Relaxed structures from a DFT study of the C vacancy at the Si core of the basal 90° Shockley partial in SiC (P63mc)

They can include metastable forms and reference structures, such as a clean host or a free molecule. Learned potentials proposed many of the starting structures, and made any amorphous part.

The defect in the perfect supercell (C447Si448, charge -1, net moment 1 μB), relaxed in r2SCAN:
895
Lattice="18.6574 -20.1532 -1.5388 18.6574 20.1532 1.5388 0 0 12.3107" pbc="T T T"
Si 17.766 -17.605 -0.013
C 17.759 -15.712 -0.007
Si 15.988 -15.107 -0.007
Si 21.323 -15.114 0
C 15.988 -13.218 -0.005
C 21.324 -13.222 -0.002
Si 14.213 -12.593 -0.004
Si 19.546 -12.594 -0.004
Si 24.875 -12.597 0
C 14.213 -10.698 -0.002
C 19.546 -10.698 -0.003
C 24.877 -10.701 -0.001
Si 10.661 -10.078 0
Si 15.992 -10.076 -0.002
Si 21.323 -10.077 -0.002
Si 26.654 -10.078 0
C 10.662 -8.19 0.001
C 15.992 -8.187 -0.001
C 21.323 -8.187 -0.001
C 26.654 -8.189 -0.001
Si 7.108 -7.56 0.003
Si 12.438 -7.558 0
Si 17.769 -7.557 -0.001
Si 23.1 -7.558 -0.001
Si 28.432 -7.558 -0.001
C 7.11 -5.666 0.005
C 12.439 -5.663 0.001
C 17.769 -5.662 -0.001
C 23.1 -5.663 -0.002
C 28.431 -5.664 -0.002
Si 5.331 -5.043 0.01
Si 10.661 -5.04 0.003
Si 15.992 -5.039 0
Si 21.323 -5.04 -0.001
Si 26.655 -5.04 -0.002
Si 31.987 -5.038 -0.001
C 5.334 -3.155 0.011
C 10.662 -3.151 0.004
C 15.992 -3.151 0.001
C 21.323 -3.151 -0.001
C 26.654 -3.151 -0.003
C 31.984 -3.151 -0.004
Si 3.55 -2.528 0.025
Si 8.883 -2.521 0.006
Si 14.215 -2.52 0.002
Si 19.546 -2.52 0
Si 24.878 -2.52 -0.002
Si 30.209 -2.519 -0.004
C 3.528 -0.635 0.044
C 8.884 -0.626 0.006
C 14.215 -0.625 0.002
C 19.546 -0.625 0
C 24.876 -0.626 -0.002
C 30.2 -0.625 -0.007
C 35.463 -0.625 -0.03
Si 5.31 -0.005 0.027
Si 10.659 -0.002 0.004
Si 15.991 -0.002 0.001
Si 21.323 -0.002 -0.001
Si 37.192 0.09 0.173
C 18.667 -18.25 1.498
Si 20.429 -17.632 1.529
C 15.102 -15.737 1.531
C 20.436 -15.73 1.537
Si 18.657 -15.113 1.533
C 13.326 -13.226 1.535
C 18.658 -13.22 1.535
C 23.988 -13.226 1.539
Si 16.881 -12.595 1.534
Si 22.211 -12.596 1.537
C 11.549 -10.702 1.538
C 16.88 -10.698 1.536
C 22.212 -10.699 1.537
Si 13.326 -10.077 1.538
Si 18.658 -10.077 1.536
Si 23.988 -10.078 1.538
C 7.997 -8.192 1.541
C 13.327 -8.188 1.539
C 18.658 -8.187 1.537
C 23.989 -8.188 1.538
C 29.319 -8.19 1.538
Si 9.773 -7.559 1.541
Si 15.104 -7.558 1.538
Si 20.435 -7.558 1.538
Si 25.766 -7.558 1.538
C 9.775 -5.665 1.542
C 15.104 -5.662 1.539
C 20.435 -5.662 1.538
C 25.766 -5.663 1.537
C 31.096 -5.664 1.538
Si 7.997 -5.042 1.544
Si 13.326 -5.04 1.54
Si 18.658 -5.039 1.538
Si 23.989 -5.04 1.537
Si 29.321 -5.039 1.537
C 8 -3.154 1.545
C 13.327 -3.151 1.541
C 18.658 -3.15 1.539
C 23.988 -3.151 1.537
C 29.319 -3.151 1.536
Si 6.221 -2.523 1.549
Si 11.549 -2.52 1.543
Si 16.88 -2.52 1.54
Si 22.212 -2.52 1.538
Si 27.544 -2.52 1.536
Si 32.876 -2.519 1.536
C 11.55 -0.626 1.543
C 16.88 -0.625 1.54
C 22.211 -0.626 1.538
C 27.54 -0.626 1.536
C 32.852 -0.624 1.531
Si 7.996 -0.003 1.545
Si 13.325 -0.002 1.541
Si 18.657 -0.002 1.539
Si 23.989 -0.002 1.537
Si 29.319 -0.002 1.534
Si 34.632 -0.007 1.527
C 2.666 1.893 1.541
C 7.996 1.886 1.543
C 13.326 1.887 1.541
C 18.657 1.887 1.539
C 23.988 1.886 1.537
C 29.318 1.887 1.533
C 34.646 1.892 1.526
Si 4.436 2.513 1.542
Si 9.77 2.517 1.542
Si 15.102 2.518 1.54
Si 20.434 2.518 1.538
Si 25.766 2.517 1.536
Si 31.097 2.518 1.531
C 4.445 4.416 1.54
C 9.773 4.413 1.541
C 15.103 4.412 1.54
C 20.434 4.412 1.539
C 25.765 4.412 1.536
C 31.095 4.414 1.532
Si 7.994 5.035 1.54
Si 13.326 5.036 1.54
Si 18.657 5.036 1.539
Si 23.988 5.036 1.538
Si 29.32 5.036 1.534
C 7.996 6.925 1.539
C 13.326 6.925 1.54
C 18.657 6.924 1.54
C 23.988 6.923 1.539
C 29.318 6.926 1.536
Si 11.549 7.556 1.54
Si 16.88 7.556 1.54
Si 22.211 7.555 1.54
Si 27.542 7.556 1.538
C 16.881 9.449 1.54
C 22.212 9.448 1.541
C 11.55 9.451 1.539
C 27.542 9.45 1.539
Si 13.327 10.075 1.54
Si 18.658 10.075 1.541
Si 23.989 10.072 1.54
C 13.327 11.963 1.539
C 18.658 11.96 1.543
C 23.99 11.958 1.541
Si 15.105 12.596 1.54
Si 20.434 12.595 1.545
C 15.104 14.487 1.539
C 20.436 14.486 1.55
Si 16.882 17.644 1.542
C 6.226 -0.629 1.55
Si 2.634 -0.033 1.632
Si 18.661 15.125 1.558
C 18.658 17.009 1.565
Si 0.07 -0.011 2.708
Si 17.786 -17.654 3.043
C 35.56 -0.639 3.027
C 17.771 -15.744 3.067
Si 15.997 -15.12 3.068
Si 21.322 -15.116 3.075
C 15.993 -13.227 3.072
C 21.324 -13.224 3.076
Si 14.217 -12.598 3.073
Si 19.546 -12.595 3.074
Si 24.876 -12.597 3.078
C 14.215 -10.701 3.076
C 19.547 -10.699 3.075
C 24.877 -10.701 3.077
Si 10.662 -10.079 3.078
Si 15.992 -10.078 3.075
Si 21.323 -10.077 3.076
Si 26.654 -10.078 3.077
C 10.662 -8.19 3.079
C 15.992 -8.188 3.077
C 21.323 -8.188 3.076
C 26.654 -8.189 3.077
Si 7.109 -7.562 3.081
Si 12.438 -7.558 3.078
Si 17.769 -7.558 3.076
Si 23.1 -7.558 3.076
Si 28.432 -7.558 3.077
C 7.114 -5.669 3.084
C 12.439 -5.663 3.079
C 17.769 -5.662 3.077
C 23.1 -5.663 3.076
C 28.431 -5.664 3.076
Si 5.336 -5.047 3.084
Si 10.662 -5.04 3.081
Si 15.992 -5.039 3.078
Si 21.323 -5.04 3.076
Si 26.655 -5.04 3.076
Si 31.988 -5.039 3.077
C 5.347 -3.162 3.09
C 10.663 -3.152 3.082
C 15.992 -3.151 3.079
C 21.323 -3.151 3.076
C 26.654 -3.151 3.075
C 31.984 -3.152 3.075
Si 3.571 -2.532 3.093
Si 8.885 -2.521 3.084
Si 14.215 -2.52 3.08
Si 19.546 -2.52 3.077
Si 24.878 -2.52 3.076
Si 30.21 -2.52 3.075
C 3.605 -0.643 3.118
C 8.886 -0.626 3.085
C 14.215 -0.625 3.08
C 19.546 -0.625 3.078
C 24.876 -0.626 3.076
C 30.204 -0.625 3.074
Si 5.347 -0.004 3.093
Si 10.66 -0.002 3.082
Si 15.991 -0.002 3.079
Si 21.323 -0.002 3.077
Si 26.654 -0.002 3.075
Si 31.984 -0.003 3.071
C 5.334 1.887 3.082
C 10.661 1.887 3.081
C 15.991 1.887 3.079
C 21.322 1.886 3.077
C 26.653 1.887 3.074
C 31.983 1.888 3.07
Si 7.105 2.518 3.082
Si 12.437 2.518 3.08
Si 17.768 2.518 3.078
Si 23.1 2.517 3.076
Si 28.432 2.517 3.073
Si 33.765 2.517 3.064
C 7.109 4.413 3.08
C 12.438 4.412 3.079
C 17.768 4.412 3.078
C 23.099 4.412 3.076
C 28.43 4.413 3.073
Si 5.329 5.036 3.078
Si 10.66 5.036 3.079
Si 15.991 5.036 3.079
Si 21.323 5.036 3.078
Si 26.654 5.036 3.075
Si 31.985 5.036 3.072
C 10.661 6.925 3.079
C 15.992 6.924 3.079
C 21.323 6.923 3.078
C 26.653 6.924 3.077
Si 8.883 7.556 3.078
Si 14.215 7.556 3.079
Si 19.546 7.556 3.079
Si 24.877 7.555 3.078
Si 30.207 7.556 3.075
C 14.215 9.45 3.079
C 19.546 9.448 3.08
C 24.877 9.448 3.079
C 8.885 9.451 3.077
Si 10.662 10.075 3.078
Si 15.992 10.075 3.079
Si 21.323 10.073 3.08
Si 26.654 10.073 3.079
C 15.992 11.96 3.079
C 21.325 11.958 3.082
Si 12.44 12.595 3.078
Si 17.77 12.594 3.082
Si 23.105 12.587 3.083
C 17.768 14.481 3.085
C 23.111 14.472 3.086
Si 15.995 15.114 3.079
Si 21.331 15.099 3.091
C 15.991 16.996 3.075
C 21.359 16.961 3.099
Si 19.589 17.645 3.132
C 0.893 -0.629 4.511
C 18.662 -18.27 4.595
Si 20.436 -17.641 4.608
C 15.105 -15.742 4.606
C 20.435 -15.741 4.613
Si 18.657 -15.122 4.606
C 13.327 -13.228 4.612
C 18.658 -13.227 4.611
C 23.988 -13.227 4.616
Si 16.882 -12.598 4.611
Si 22.211 -12.597 4.615
C 11.55 -10.702 4.616
C 16.881 -10.7 4.614
C 22.212 -10.7 4.615
Si 13.327 -10.079 4.615
Si 18.658 -10.077 4.614
Si 23.988 -10.078 4.616
C 7.998 -8.192 4.62
C 13.327 -8.189 4.617
C 18.657 -8.187 4.615
C 23.989 -8.189 4.615
C 29.319 -8.19 4.616
Si 9.773 -7.559 4.619
Si 15.104 -7.558 4.616
Si 20.434 -7.558 4.615
Si 25.766 -7.558 4.615
C 9.775 -5.665 4.62
C 15.104 -5.663 4.617
C 20.434 -5.662 4.615
C 25.765 -5.664 4.615
C 31.097 -5.664 4.616
Si 7.998 -5.041 4.622
Si 13.327 -5.04 4.618
Si 18.658 -5.039 4.616
Si 23.989 -5.04 4.615
Si 29.321 -5.04 4.615
C 8.002 -3.153 4.625
C 13.327 -3.151 4.619
C 18.657 -3.151 4.616
C 23.988 -3.151 4.614
C 29.319 -3.152 4.613
Si 6.224 -2.522 4.628
Si 11.549 -2.52 4.621
Si 16.88 -2.52 4.617
Si 22.212 -2.52 4.615
Si 27.544 -2.52 4.614
Si 32.882 -2.519 4.609
C 6.233 -0.627 4.635
C 11.55 -0.625 4.622
C 16.88 -0.625 4.618
C 22.211 -0.626 4.615
C 27.541 -0.626 4.614
C 32.888 -0.625 4.6
Si 2.657 -0.012 4.609
Si 7.999 -0.003 4.628
Si 13.325 -0.002 4.62
Si 18.657 -0.002 4.617
Si 23.988 -0.002 4.614
Si 29.32 -0.002 4.612
Si 34.688 -0.008 4.576
C 2.666 1.886 4.61
C 7.997 1.887 4.622
C 13.326 1.887 4.619
C 18.657 1.887 4.617
C 23.987 1.886 4.614
C 29.319 1.887 4.611
C 34.659 1.883 4.596
Si 4.437 2.514 4.617
Si 9.771 2.518 4.62
Si 15.102 2.518 4.618
Si 20.434 2.518 4.616
Si 25.765 2.517 4.613
Si 31.099 2.517 4.608
C 4.443 4.413 4.617
C 9.773 4.413 4.619
C 15.103 4.412 4.618
C 20.434 4.412 4.617
C 25.764 4.412 4.614
C 31.095 4.413 4.61
Si 7.994 5.036 4.619
Si 13.326 5.036 4.618
Si 18.657 5.036 4.617
Si 23.988 5.036 4.615
Si 29.32 5.036 4.612
C 7.996 6.926 4.617
C 13.326 6.924 4.618
C 18.657 6.923 4.618
C 23.988 6.923 4.617
C 29.319 6.925 4.614
Si 11.549 7.556 4.618
Si 16.88 7.556 4.618
Si 22.211 7.555 4.618
Si 27.542 7.555 4.616
C 16.88 9.448 4.618
C 22.212 9.447 4.619
C 27.542 9.45 4.617
C 11.55 9.45 4.617
Si 13.327 10.075 4.617
Si 18.657 10.074 4.619
Si 23.989 10.072 4.62
C 13.327 11.962 4.617
C 18.658 11.958 4.621
C 23.991 11.956 4.622
Si 15.105 12.595 4.618
Si 20.436 12.589 4.623
C 15.104 14.486 4.618
C 20.438 14.475 4.626
Si 18.66 15.102 4.625
C 18.654 16.964 4.64
Si 16.896 17.633 4.606
Si 17.775 -17.644 6.137
C 17.77 -15.743 6.145
Si 15.994 -15.12 6.145
C 15.993 -13.227 6.149
Si 19.546 -12.596 6.149
C 30.213 -0.625 6.147
C 35.546 -0.626 6.133
Si 0.011 -0.008 6.093
Si 31.997 -0.003 6.14
C 31.988 1.887 6.144
Si 28.431 2.518 6.149
Si 33.771 2.512 6.137
Si 31.987 5.035 6.148
Si 19.549 17.643 6.141
Si 21.32 -15.119 6.154
C 21.323 -13.227 6.153
Si 14.216 -12.598 6.151
Si 24.875 -12.598 6.155
C 14.215 -10.701 6.153
C 19.547 -10.699 6.152
C 24.877 -10.702 6.155
Si 10.662 -10.079 6.155
Si 15.992 -10.078 6.152
Si 21.323 -10.078 6.153
Si 26.654 -10.079 6.155
C 10.662 -8.19 6.157
C 15.992 -8.188 6.154
C 21.323 -8.188 6.154
C 26.654 -8.19 6.155
Si 7.107 -7.559 6.159
Si 12.438 -7.558 6.156
Si 17.769 -7.558 6.154
Si 23.1 -7.558 6.154
Si 28.431 -7.558 6.155
C 7.109 -5.665 6.16
C 12.439 -5.663 6.157
C 17.769 -5.662 6.155
C 23.1 -5.663 6.154
C 28.431 -5.664 6.154
Si 5.329 -5.039 6.161
Si 10.661 -5.04 6.159
Si 15.992 -5.039 6.155
Si 21.323 -5.04 6.154
Si 26.655 -5.04 6.153
Si 31.988 -5.038 6.154
C 5.331 -3.152 6.165
C 10.663 -3.151 6.161
C 15.992 -3.15 6.156
C 21.323 -3.151 6.154
C 26.654 -3.151 6.152
C 31.987 -3.15 6.15
Si 3.548 -2.52 6.163
Si 8.884 -2.52 6.164
Si 14.215 -2.52 6.158
Si 19.546 -2.52 6.155
Si 24.878 -2.52 6.153
Si 30.212 -2.519 6.15
C 3.546 -0.625 6.168
C 8.887 -0.626 6.167
C 14.215 -0.625 6.158
C 19.546 -0.625 6.155
C 24.875 -0.626 6.153
Si 5.323 -0.004 6.164
Si 10.66 -0.002 6.162
Si 15.991 -0.002 6.157
Si 21.323 -0.002 6.154
Si 26.653 -0.002 6.151
C 5.328 1.887 6.159
C 10.661 1.887 6.16
C 15.992 1.887 6.157
C 21.322 1.886 6.155
C 26.653 1.887 6.151
Si 7.103 2.516 6.159
Si 12.436 2.518 6.158
Si 17.768 2.518 6.156
Si 23.1 2.517 6.154
C 7.107 4.412 6.157
C 12.438 4.412 6.157
C 17.768 4.412 6.156
C 23.099 4.412 6.154
C 28.429 4.413 6.151
Si 5.328 5.035 6.156
Si 10.66 5.036 6.158
Si 15.991 5.036 6.157
Si 21.323 5.036 6.155
Si 26.654 5.036 6.152
C 10.661 6.925 6.157
C 15.992 6.924 6.157
C 21.323 6.923 6.157
C 26.653 6.924 6.154
Si 8.884 7.556 6.156
Si 14.215 7.556 6.157
Si 19.546 7.556 6.157
Si 24.877 7.555 6.156
Si 30.209 7.555 6.153
C 14.215 9.449 6.156
C 19.546 9.448 6.158
C 24.877 9.448 6.158
C 8.885 9.451 6.155
Si 10.662 10.075 6.156
Si 15.992 10.074 6.157
Si 21.323 10.073 6.159
Si 26.654 10.074 6.157
C 15.992 11.959 6.157
C 21.325 11.958 6.162
Si 12.44 12.595 6.155
Si 17.769 12.592 6.162
Si 23.101 12.592 6.16
C 17.769 14.477 6.167
C 23.103 14.483 6.162
Si 15.997 15.114 6.156
Si 21.324 15.111 6.162
C 15.997 16.999 6.15
C 21.328 16.992 6.163
C 18.654 -18.261 7.688
Si 20.43 -17.636 7.698
C 15.1 -15.736 7.683
C 20.432 -15.737 7.694
Si 18.654 -15.112 7.684
C 13.326 -13.226 7.69
C 18.658 -13.221 7.687
C 23.987 -13.227 7.694
Si 16.88 -12.595 7.689
Si 22.21 -12.597 7.692
C 11.55 -10.701 7.693
C 16.88 -10.699 7.691
C 22.212 -10.7 7.692
Si 13.327 -10.077 7.692
Si 18.658 -10.077 7.691
Si 23.988 -10.078 7.693
C 7.996 -8.19 7.697
C 13.327 -8.188 7.694
C 18.658 -8.187 7.692
C 23.989 -8.189 7.693
C 29.32 -8.19 7.694
Si 9.772 -7.558 7.696
Si 15.104 -7.558 7.693
Si 20.435 -7.558 7.693
Si 25.766 -7.558 7.693
C 9.773 -5.663 7.697
C 15.104 -5.662 7.694
C 20.435 -5.662 7.693
C 25.765 -5.664 7.692
C 31.097 -5.664 7.693
Si 7.994 -5.039 7.699
Si 13.327 -5.039 7.696
Si 18.658 -5.039 7.693
Si 23.989 -5.04 7.692
Si 29.321 -5.039 7.692
C 7.994 -3.151 7.701
C 13.327 -3.151 7.697
C 18.658 -3.15 7.694
C 23.988 -3.151 7.692
C 29.32 -3.151 7.689
Si 6.212 -2.52 7.705
Si 11.549 -2.52 7.699
Si 16.881 -2.52 7.695
Si 22.212 -2.52 7.693
Si 27.544 -2.52 7.69
Si 32.879 -2.518 7.689
C 0.88 -0.619 7.698
C 6.21 -0.625 7.709
C 11.55 -0.625 7.7
C 16.88 -0.625 7.695
C 22.211 -0.626 7.693
C 27.541 -0.625 7.688
C 32.878 -0.624 7.683
Si 2.656 -0.002 7.708
Si 7.988 -0.003 7.704
Si 13.325 -0.002 7.698
Si 18.657 -0.002 7.694
Si 23.988 -0.002 7.692
Si 29.32 -0.002 7.685
Si 34.662 -0.002 7.676
C 2.662 1.889 7.697
C 7.993 1.886 7.699
C 13.326 1.887 7.697
C 18.657 1.887 7.695
C 23.987 1.886 7.692
C 29.319 1.887 7.686
C 34.652 1.888 7.68
Si 4.436 2.516 7.698
Si 9.769 2.517 7.698
Si 15.102 2.518 7.696
Si 20.434 2.518 7.694
Si 25.765 2.517 7.691
Si 31.099 2.517 7.682
C 4.441 4.413 7.695
C 9.772 4.412 7.696
C 15.103 4.412 7.696
C 20.434 4.412 7.694
C 25.764 4.412 7.691
C 31.095 4.414 7.686
Si 7.993 5.035 7.696
Si 13.326 5.036 7.696
Si 18.657 5.036 7.695
Si 23.988 5.036 7.693
Si 29.32 5.036 7.689
C 7.996 6.925 7.695
C 13.326 6.925 7.696
C 18.657 6.924 7.696
C 23.988 6.923 7.695
C 29.319 6.925 7.691
Si 11.549 7.556 7.695
Si 16.88 7.556 7.696
Si 22.211 7.555 7.696
Si 27.542 7.556 7.693
C 16.881 9.449 7.696
C 22.212 9.448 7.698
C 11.55 9.451 7.695
C 27.542 9.45 7.695
Si 13.328 10.075 7.695
Si 18.658 10.075 7.698
Si 23.988 10.074 7.697
C 13.328 11.963 7.695
C 18.659 11.96 7.7
C 23.989 11.961 7.699
Si 15.106 12.596 7.696
Si 20.435 12.595 7.699
C 15.105 14.489 7.696
C 20.436 14.487 7.702
Si 18.661 15.12 7.698
C 18.665 17.008 7.698
Si 16.889 17.635 7.686
Si 17.76 -17.611 9.212
C 17.759 -15.717 9.215
Si 15.988 -15.108 9.222
Si 21.319 -15.116 9.234
C 15.988 -13.219 9.227
C 21.322 -13.224 9.231
Si 14.213 -12.593 9.229
Si 19.545 -12.594 9.228
Si 24.875 -12.597 9.233
C 14.214 -10.698 9.231
C 19.546 -10.698 9.229
C 24.877 -10.701 9.232
Si 10.661 -10.078 9.233
Si 15.992 -10.077 9.23
Si 21.323 -10.077 9.231
Si 26.654 -10.078 9.232
C 10.662 -8.189 9.234
C 15.992 -8.187 9.232
C 21.323 -8.187 9.231
C 26.654 -8.189 9.232
Si 7.107 -7.558 9.236
Si 12.438 -7.558 9.233
Si 17.769 -7.557 9.232
Si 23.1 -7.558 9.232
Si 28.432 -7.558 9.232
C 7.107 -5.664 9.238
C 12.438 -5.663 9.234
C 17.769 -5.662 9.232
C 23.1 -5.663 9.232
C 28.431 -5.663 9.231
Si 5.327 -5.038 9.241
Si 10.66 -5.039 9.236
Si 15.992 -5.039 9.233
Si 21.323 -5.04 9.232
Si 26.655 -5.04 9.231
Si 31.988 -5.038 9.231
C 5.326 -3.15 9.244
C 10.661 -3.151 9.237
C 15.992 -3.151 9.234
C 21.323 -3.151 9.232
C 26.654 -3.151 9.23
C 31.985 -3.151 9.228
Si 8.881 -2.52 9.24
Si 14.215 -2.52 9.235
Si 19.546 -2.52 9.233
Si 24.878 -2.52 9.23
Si 30.21 -2.519 9.227
C 8.879 -0.626 9.242
C 14.216 -0.625 9.236
C 19.546 -0.625 9.233
C 24.876 -0.626 9.23
C 30.202 -0.625 9.222
C 35.532 -0.621 9.226
Si 10.656 -0.002 9.239
Si 15.992 -0.002 9.235
Si 21.323 -0.002 9.232
Si 26.654 -0.002 9.228
Si 31.98 -0.001 9.218
C 5.324 1.887 9.24
C 10.659 1.887 9.237
C 15.992 1.887 9.234
C 21.322 1.886 9.232
C 26.653 1.887 9.229
C 31.981 1.889 9.221
Si 7.1 2.516 9.238
Si 12.436 2.517 9.236
Si 17.768 2.518 9.234
Si 23.1 2.517 9.231
Si 28.432 2.517 9.226
Si 33.76 2.52 9.219
C 7.106 4.412 9.235
C 12.437 4.412 9.235
C 17.768 4.412 9.234
C 23.099 4.412 9.232
C 28.43 4.413 9.228
Si 5.327 5.035 9.235
Si 10.659 5.036 9.235
Si 15.991 5.037 9.234
Si 21.323 5.036 9.233
Si 26.654 5.036 9.23
Si 31.984 5.037 9.225
C 10.661 6.925 9.234
C 15.992 6.924 9.235
C 21.323 6.923 9.234
C 26.653 6.924 9.232
Si 8.883 7.556 9.234
Si 14.215 7.557 9.234
Si 19.546 7.556 9.235
Si 24.877 7.556 9.233
Si 30.207 7.556 9.23
C 19.547 9.449 9.236
C 24.877 9.45 9.235
C 8.885 9.451 9.233
C 14.216 9.451 9.234
Si 10.662 10.075 9.233
Si 15.994 10.077 9.235
Si 21.323 10.076 9.236
Si 26.653 10.075 9.234
C 15.994 11.964 9.235
C 21.323 11.962 9.239
Si 12.44 12.596 9.233
Si 17.772 12.6 9.238
Si 23.099 12.596 9.238
C 17.774 14.495 9.241
C 23.1 14.489 9.24
Si 15.996 15.118 9.234
Si 21.321 15.117 9.241
C 15.997 17.005 9.231
C 21.322 17.003 9.245
Si 19.544 17.641 9.242
Si 3.543 -2.517 9.252
C 3.531 -0.622 9.264
Si 5.313 -0.003 9.251
Si 37.307 0.004 9.275
C 18.63 -18.188 10.742
Si 20.422 -17.629 10.777
C 15.101 -15.733 10.763
C 20.432 -15.73 10.773
Si 18.652 -15.111 10.763
C 13.325 -13.225 10.768
C 18.656 -13.219 10.766
C 23.988 -13.226 10.771
Si 16.879 -12.593 10.767
Si 22.21 -12.595 10.77
C 11.549 -10.701 10.771
C 16.88 -10.697 10.769
C 22.212 -10.699 10.77
Si 13.326 -10.076 10.77
Si 18.658 -10.076 10.769
Si 23.988 -10.078 10.771
C 7.997 -8.191 10.774
C 13.327 -8.187 10.771
C 18.658 -8.187 10.77
C 23.989 -8.188 10.771
C 29.319 -8.19 10.771
Si 9.773 -7.558 10.773
Si 15.104 -7.557 10.771
Si 20.435 -7.558 10.77
Si 25.766 -7.558 10.771
C 9.773 -5.664 10.774
C 15.104 -5.662 10.772
C 20.435 -5.662 10.771
C 25.766 -5.663 10.77
C 31.097 -5.664 10.77
Si 7.995 -5.039 10.777
Si 13.326 -5.039 10.773
Si 18.658 -5.039 10.771
Si 23.989 -5.04 10.77
Si 29.321 -5.039 10.77
C 7.995 -3.151 10.778
C 13.327 -3.151 10.774
C 18.658 -3.151 10.772
C 23.988 -3.151 10.77
C 29.319 -3.151 10.767
Si 6.213 -2.521 10.783
Si 11.549 -2.52 10.775
Si 16.881 -2.52 10.773
Si 22.212 -2.52 10.771
Si 27.544 -2.52 10.768
Si 32.874 -2.517 10.767
C 6.206 -0.626 10.789
C 11.549 -0.625 10.776
C 16.881 -0.625 10.773
C 22.211 -0.626 10.771
C 27.54 -0.626 10.767
C 32.852 -0.622 10.754
Si 2.636 0 10.823
Si 7.985 -0.003 10.782
Si 13.325 -0.002 10.774
Si 18.657 -0.002 10.772
Si 23.989 -0.002 10.77
Si 29.318 -0.002 10.764
Si 34.63 0.004 10.752
C 2.658 1.891 10.782
C 7.993 1.886 10.777
C 13.326 1.887 10.774
C 18.657 1.887 10.772
C 23.988 1.886 10.77
C 29.317 1.887 10.765
C 34.641 1.896 10.756
Si 4.433 2.515 10.78
Si 9.768 2.517 10.775
Si 15.102 2.518 10.773
Si 20.434 2.518 10.771
Si 25.766 2.517 10.768
Si 31.097 2.518 10.762
C 4.44 4.414 10.774
C 9.772 4.412 10.774
C 15.103 4.412 10.773
C 20.434 4.412 10.772
C 25.765 4.412 10.769
C 31.095 4.414 10.764
Si 7.993 5.035 10.774
Si 13.325 5.036 10.773
Si 18.657 5.036 10.773
Si 23.988 5.036 10.771
Si 29.32 5.036 10.767
C 7.995 6.925 10.772
C 13.326 6.925 10.773
C 18.657 6.924 10.773
C 23.988 6.924 10.772
C 29.318 6.926 10.769
Si 11.549 7.556 10.773
Si 16.881 7.557 10.773
Si 22.211 7.556 10.773
Si 27.542 7.556 10.771
C 22.212 9.449 10.775
C 11.55 9.451 10.772
C 16.881 9.45 10.774
C 27.542 9.45 10.772
Si 13.328 10.076 10.773
Si 18.658 10.077 10.775
Si 23.988 10.075 10.774
C 13.328 11.964 10.772
C 18.659 11.964 10.777
C 23.988 11.963 10.776
Si 15.106 12.597 10.773
Si 20.435 12.598 10.778
C 15.106 14.49 10.772
C 20.435 14.491 10.781
Si 18.66 15.126 10.785
C 18.663 17.017 10.791
Si 16.883 17.638 10.775
C 0.858 -0.605 10.889
Si 26.654 -0.002 12.307
Si 31.979 -0.001 12.3
C 5.327 1.885 12.317
C 10.66 1.887 12.314
C 15.992 1.887 12.312
C 21.323 1.886 12.31
C 26.653 1.887 12.307
C 31.98 1.889 12.301
Si 7.102 2.515 12.315
Si 12.436 2.518 12.313
Si 17.768 2.518 12.311
Si 23.1 2.517 12.309
Si 28.432 2.517 12.305
Si 33.76 2.521 12.3
C 7.106 4.412 12.313
C 12.438 4.412 12.312
C 17.768 4.412 12.311
C 23.099 4.412 12.309
C 28.43 4.413 12.306
Si 5.328 5.036 12.313
Si 10.66 5.036 12.312
Si 15.991 5.037 12.312
Si 21.323 5.036 12.31
Si 26.654 5.036 12.308
Si 31.984 5.038 12.304
C 10.661 6.925 12.312
C 15.992 6.924 12.312
C 21.323 6.923 12.311
C 26.653 6.924 12.309
Si 8.883 7.556 12.311
Si 14.215 7.557 12.312
Si 19.546 7.556 12.312
Si 24.877 7.555 12.31
Si 30.207 7.557 12.308
C 19.546 9.449 12.313
C 24.877 9.448 12.312
C 8.885 9.451 12.31
C 14.216 9.451 12.312
Si 10.662 10.075 12.311
Si 15.993 10.076 12.312
Si 21.323 10.075 12.314
Si 26.654 10.074 12.312
C 15.993 11.963 12.312
C 21.323 11.962 12.316
Si 12.44 12.596 12.31
Si 17.771 12.6 12.316
Si 23.099 12.595 12.316
C 17.772 14.492 12.32
C 23.099 14.489 12.319
Si 15.995 15.117 12.313
Si 21.319 15.118 12.323
C 15.992 17.002 12.311
C 21.317 17.004 12.331
Si 19.537 17.655 12.356
